[r2SCAN+rVV10] (110) monoclinic C10H8CoN2S2 surface (C2/c), top layer H, then H, C, C, H, CoN, N, CH, C, S and C2S: unoccupied surface-state depth (Ec − Ess) = 0.81 eV, mean tensile surface stress (τ11 + τ22)/2 = -0.1 N/m
[HSE06] (101) orthorhombic PtP2O6 surface (Pmna), top layer half a plane of O, then O and P, from the bulk band edges: EA = 4.53 eV
[r2SCAN with HSE06 band edges] BeSnAsP (I212121), C on P's site, in the growth that favours it most: formation energy for EF in the middle of the band gap = 2.18 eV
[HSE06] Zr0.242Sn0.758Se2 (P-3m1), randomly substituted solid solution: calculated Eg = 1.00 eV
[r2SCAN] Co2Ta9S6 (P-62m), (11-20) surface, ending in 2 S over 2 Ta (out of Ta2S) and S: electron work function = 4.73 eV
[r2SCAN] (100) tetragonal CdBeSi2As4 surface (I-4), top layer 2 As, then BeCdSi2: outward relaxation of surface As atoms relative to the slab center = -0.08 Å
[r2SCAN] hexagonal AuThSi (P-6m2), dilute As impurity (remark: it replaces Si; with a chemical potential of -1.19 eV for the replaced atom): solution energy relative to the elemental solute = -1.58 eV
[r2SCAN with HSE06 band edges] AgGaSiS4 (I-4), Ag vacancy (remark: further charges may be stable): acceptor level (0/−) above Ev = 0.29 eV, acceptor level (0/−) below Ec = 3.27 eV
[r2SCAN] (001) monoclinic VNb3O8 surface (Cm), top layer 2 O, then NbVO: electron work function = 3.99 eV
[r2SCAN] (10-10) hexagonal Ca3IrC3N3 surface (P63/m), top layer N, then Ca, from the bulk band edges: VBM depth below vacuum = 3.35 eV
[r2SCAN] (10-10) hexagonal DyCoC6N6 surface (P63/mmc), top layer 2 N, then Dy: surface energy γ = 0.69 J/m²
[r2SCAN with HSE06 band edges] tetragonal Ga2GeSe (I-42d), N atom occupying a Ge lattice site, defect formation energy minimized over growth conditions: formation energy for EF in the middle of the band gap = 1.88 eV